Computed values

rhombohedral Mn₂Cu₄InAl in #166 | r2SCAN meta-GGA | spin polarisation of the current: 54 % | lowest plasma frequency of any direction: 6.74 eV | highest plasma frequency of any direction: 7.01 eV | resistivity times mean free path: 10.0 10⁻¹⁶ Ω m² | resistivity times mean free path, along the best axis: 9.8 10⁻¹⁶ Ω m² | resistivity times mean free path, along the worst axis: 10.4 10⁻¹⁶ Ω m²
hexagonal CaNi₅ in #191 | r2SCAN meta-GGA | spin polarisation of the current: 14 % | lowest plasma frequency of any direction: 4.23 eV | highest plasma frequency of any direction: 4.76 eV | resistivity times mean free path: 10.4 10⁻¹⁶ Ω m² | resistivity times mean free path, along the best axis: 8.5 10⁻¹⁶ Ω m² | resistivity times mean free path, along the worst axis: 11.7 10⁻¹⁶ Ω m²
MnFe2As in P4/mmm | r2SCAN meta-GGA | spin polarisation of the current: 50 % | lowest plasma frequency of any direction: 5.19 eV | highest plasma frequency of any direction: 5.44 eV | resistivity times mean free path: 8.8 10⁻¹⁶ Ω m² | resistivity times mean free path, along the best axis: 8.7 10⁻¹⁶ Ω m² | resistivity times mean free path, along the worst axis: 8.9 10⁻¹⁶ Ω m²
hexagonal ThNi₅ in #191 | r2SCAN meta-GGA | spin polarisation of the current: 9 % | lowest plasma frequency of any direction: 3.44 eV | highest plasma frequency of any direction: 4.15 eV | resistivity times mean free path: 12.2 10⁻¹⁶ Ω m² | resistivity times mean free path, along the best axis: 9.5 10⁻¹⁶ Ω m² | resistivity times mean free path, along the worst axis: 14.1 10⁻¹⁶ Ω m²
hexagonal ThMn₂Fe₃ in #183 | r2SCAN meta-GGA | spin polarisation of the current: 0.0 % | lowest plasma frequency of any direction: 1.86 eV | highest plasma frequency of any direction: 2.28 eV | resistivity times mean free path: 19.8 10⁻¹⁶ Ω m² | resistivity times mean free path, along the best axis: 17.4 10⁻¹⁶ Ω m² | resistivity times mean free path, along the worst axis: 27.4 10⁻¹⁶ Ω m²
eta-carbide W₃Mn₃C | r2SCAN meta-GGA | spin polarisation of the current: 5 % | lowest plasma frequency of any direction: 1.91 eV | highest plasma frequency of any direction: 1.91 eV | resistivity times mean free path: 35.0 10⁻¹⁶ Ω m² | resistivity times mean free path, along the best axis: 35.0 10⁻¹⁶ Ω m² | resistivity times mean free path, along the worst axis: 35.0 10⁻¹⁶ Ω m²
orthorhombic Fe₃PdPt₂ in #65 | r²SCAN+rVV10 | spin polarisation of the current: 40 % | root-mean-square Fermi velocity: 5.86 10⁵ m/s | lowest plasma frequency of any direction: 6.14 eV | resistivity times mean free path: 9.1 10⁻¹⁶ Ω m² | resistivity times mean free path, along the best axis: 8.8 10⁻¹⁶ Ω m² | resistivity times mean free path, along the worst axis: 9.4 10⁻¹⁶ Ω m²
hexagonal Fe₂N in #194 | r2SCAN meta-GGA | spin polarisation of the current: 0.0 % | lowest plasma frequency of any direction: 1.82 eV | highest plasma frequency of any direction: 1.82 eV | resistivity times mean free path: 42.3 10⁻¹⁶ Ω m² | resistivity times mean free path, along the best axis: 39.5 10⁻¹⁶ Ω m² | resistivity times mean free path, along the worst axis: 49.4 10⁻¹⁶ Ω m²